DFT results

Compound & Space group & System & Functional & Theoretical bandgap [eV] \\
\hline
La$_{3}$Ni$_{2}$RhSn$_{3}$(10-10) surface & P-62m & 19.2 Å thick layer & HISS & 0.00 \\